Crystal  Case  Theory  Remark  Free-surface segregation energy of an antisite atom from a substitutional site in bulk CuAl2 to the CuAl2 fracture surface (negative if bound) [eV]
Al substituting for Cu at the metastable form of the coincidence interface of Al-terminated θ-CuAl2(001) with N-terminated WC-type TaN(0001)  antisite areal density 1/1.08 nm⁻², 3:15 coincidence-site supercell, twisted by 15°, with 0.1% and -3.7% strain on TaN  r2SCAN  not checked against measurements; an idealized interface, with no sites tried inside the TaN; the clean interface may be only metastable; a lower structure may exist; the fracture surfaces are metastable; the conductor would break within itself first  -0.88